Simulation summary

When the gas-phase reaction WO2(OMe)2 → WO2(OMe) + OMe is calculated with a collision-limit estimate on ωB97M(2)//PBE0-D3(BJ) (remark: not checked against measurements), the log10 of the upper-bound first-order rate constant (s⁻¹) in the high-pressure limit at 200 °C is -29.8, the log10 of the upper-bound first-order rate constant (s⁻¹) in the high-pressure limit at 300 °C is -21.2 and the log10 of the upper-bound first-order rate constant (s⁻¹) in the high-pressure limit at 400 °C is -15.2.

When the gas-phase reaction SnMe3(NMe2) → SnMe3 + NMe2 is calculated with a collision-limit estimate on ωB97M(2)//PBE0-D3(BJ) (remark: not checked against measurements), the log10 of the upper-bound first-order rate constant (s⁻¹) in the high-pressure limit at 200 °C is -10.9, the log10 of the upper-bound first-order rate constant (s⁻¹) in the high-pressure limit at 300 °C is -5.6 and the log10 of the upper-bound first-order rate constant (s⁻¹) in the high-pressure limit at 400 °C is -2.0.

When the gas-phase reaction GaCl3(NH3) → GaCl3 + NH3 is calculated with a collision-limit estimate on r2SCAN-D4//PBE0-D3(BJ) (remark: not checked against measurements), the log10 of the upper-bound first-order rate constant (s⁻¹) in the high-pressure limit at 200 °C is 2.9, the log10 of the upper-bound first-order rate constant (s⁻¹) in the high-pressure limit at 300 °C is 5.4 and the log10 of the upper-bound first-order rate constant (s⁻¹) in the high-pressure limit at 400 °C is 7.1.

When the gas-phase reaction Sb(iBu)3 → Sb(iBu)2 + iBu is calculated with a collision-limit estimate on PBE0-D3(BJ) (remark: not checked against measurements), the log10 of the upper-bound first-order rate constant (s⁻¹) in the high-pressure limit at 200 °C is -4.8, the log10 of the upper-bound first-order rate constant (s⁻¹) in the high-pressure limit at 300 °C is -0.3 and the log10 of the upper-bound first-order rate constant (s⁻¹) in the high-pressure limit at 400 °C is 2.9.

When the gas-phase reaction V(NCO)4 → V(NCO)3 + NCO is calculated with a collision-limit estimate on CCSD(T)//PBE0-D3(BJ) (remark: not checked against measurements; the program warned about an electronic state), the log10 of the upper-bound first-order rate constant (s⁻¹) in the high-pressure limit at 200 °C is -20.2, the log10 of the upper-bound first-order rate constant (s⁻¹) in the high-pressure limit at 300 °C is -13.4 and the log10 of the upper-bound first-order rate constant (s⁻¹) in the high-pressure limit at 400 °C is -8.7.

We ran a collision-limit estimate on r2SCAN-D4//PBE0-D3(BJ) on the gas-phase reaction ZrCl3(OAc) → ZrCl3 + OAc (remark: not checked against measurements) and found that its log10 of the upper-bound first-order rate constant (s⁻¹) in the high-pressure limit at 200 °C is -34.7, its log10 of the upper-bound first-order rate constant (s⁻¹) in the high-pressure limit at 300 °C is -25.3 and its log10 of the upper-bound first-order rate constant (s⁻¹) in the high-pressure limit at 400 °C is -18.8.

When the gas-phase reaction MnH(CO)5 → Mn(CO)5 + H is calculated with a collision-limit estimate on CCSD(T)//PBE0-D3(BJ) (remark: not checked against measurements; a large T1 diagnostic), the log10 of the upper-bound first-order rate constant (s⁻¹) in the high-pressure limit at 200 °C is -15.5, the log10 of the upper-bound first-order rate constant (s⁻¹) in the high-pressure limit at 300 °C is -9.9 and the log10 of the upper-bound first-order rate constant (s⁻¹) in the high-pressure limit at 400 °C is -5.9.

When the gas-phase reaction Si(NMe2)3(OPh) → Si(NMe2)3 + OPh is calculated with a collision-limit estimate on r2SCAN-D4//PBE0-D3(BJ) (remark: not checked against measurements), the log10 of the upper-bound first-order rate constant (s⁻¹) in the high-pressure limit at 200 °C is -24.0, the log10 of the upper-bound first-order rate constant (s⁻¹) in the high-pressure limit at 300 °C is -16.2 and the log10 of the upper-bound first-order rate constant (s⁻¹) in the high-pressure limit at 400 °C is -10.7.

We ran a collision-limit estimate on ωB97M(2)//PBE0-D3(BJ) on the gas-phase reaction [Bi(OMe)3]2 → 2 Bi(OMe)3 (remark: not checked against measurements) and found that its log10 of the upper-bound first-order rate constant (s⁻¹) in the high-pressure limit at 200 °C is 10.0, its log10 of the upper-bound first-order rate constant (s⁻¹) in the high-pressure limit at 300 °C is 11.7 and its log10 of the upper-bound first-order rate constant (s⁻¹) in the high-pressure limit at 400 °C is 12.9.

We ran a collision-limit estimate on ωB97M-V//PBE0-D3(BJ) on the gas-phase reaction SiCl3(NSi2H6) → SiCl3 + NSi2H6 (NSi2H6: disilylamido) (remark: not checked against measurements) and found that its log10 of the upper-bound first-order rate constant (s⁻¹) in the high-pressure limit at 200 °C is -33.6, its log10 of the upper-bound first-order rate constant (s⁻¹) in the high-pressure limit at 300 °C is -24.2 and its log10 of the upper-bound first-order rate constant (s⁻¹) in the high-pressure limit at 400 °C is -17.7.

We ran a collision-limit estimate on PBE0-D3(BJ) on the gas-phase reaction SiMe3Br → SiMe3 + Br (remark: not checked against measurements) and found that its log10 of the upper-bound first-order rate constant (s⁻¹) in the high-pressure limit at 200 °C is -28.4, its log10 of the upper-bound first-order rate constant (s⁻¹) in the high-pressure limit at 300 °C is -20.5 and its log10 of the upper-bound first-order rate constant (s⁻¹) in the high-pressure limit at 400 °C is -15.0.

We ran a collision-limit estimate on PBE0-D3(BJ) on the gas-phase reaction InCl3(PMe3) → InCl3 + PMe3 (remark: not checked against measurements) and found that its log10 of the upper-bound first-order rate constant (s⁻¹) in the high-pressure limit at 200 °C is 1.2, its log10 of the upper-bound first-order rate constant (s⁻¹) in the high-pressure limit at 300 °C is 4.1 and its log10 of the upper-bound first-order rate constant (s⁻¹) in the high-pressure limit at 400 °C is 6.2.